Simulation summary

We ran r2SCAN on Si on Hf's site near the interface of amorphous HfO2 on amorphous SiO2 (0.3 Å into the amorphous HfO2 from interface 2, at a site bonded to 7 O) (remark: one site in one model; the glass itself may hold the carrier; involves a charge at which the stack's own anions bond to each other; not converged with the cell's size; the same calculation in HSE06 missed its lab check) and found that its transition level above valence band of amorphous HfO2 (+2/0) is 0.20 eV.
When interstitial O near the a-HfO₂/a-Al₂O₃ interface (in Al₂O₃ (amorphous), d = 1.9 Å from interface 1, bonded neighbours 1 Al + 2 Hf and 2 Al + 1 Hf in charge states +2 and -2, respectively) is calculated with TASK (remark: one site in one model; the defect moves or rebonds away from this site; not converged with the cell's size; its depth differs with its charge; the same calculation in HSE06 missed its lab check), the transition level above valence band of amorphous HfO2 (0/-2) is 1.58 eV.